Simulation summary

V3GeH [P42/mmc, tetragonal], double counting: fixed, bands: pbesol, kelvin: 600 by PBEsol+DMFT at 600 K with a fixed double counting, paramagnetic → Eg (DMFT, paramagnetic) 0.0 eV, ratio of the DMFT effective mass to the band mass 1.26, DMFT electronic specific heat coefficient per formula unit 4.4 mJ/(mol K²), maximum single-axis long-lived local moment of the paramagnetic phase from DMFT 0.17 μ_B, max. local √⟨m_z²⟩ (DMFT) 1.87 μ_B
LiCoVO4 [C2/c, monoclinic] by r2SCAN+U → computed Eg^dir 2.54 eV
Ta2PtSn3 [P3m1, trigonal] by r²SCAN → volume per atom 24.4 Å^3/atom
Ba2Ge [P-62m, hexagonal] by r²SCAN → mass per unit volume 4.97 g/cm3, formation energy with respect to competing phases 36 meV atom⁻¹, cohesive energy per atom 3.26 eV atom⁻¹, total density of states (TDOS) at EF 0.02 per eV per atom
SrTiO [P-1, triclinic] by r²SCAN → computed band-gap energy 0.00 eV
V4MnCo3 [Im-3m, cubic] by r²SCAN → volume per atom 12.0 Å^3/atom
In2GeSe2 [P3m1, trigonal] by r2SCAN+rVV10 → computed band-gap energy 0.39 eV
HgNiO3 [R-3, rhombohedral] by r²SCAN → volume per atom 11.4 Å^3/atom